Calculated properties

Q: What does r2SCAN give for a vacancy on the O sublattice paired with Al on the Y site (VO–AlY) in cubic yttrium sesquioxide (charge -2, C1 symmetry, atom: the defect's Al, with 2 O as neighbours)?
A: The O–Al–O valence angle is 105 deg.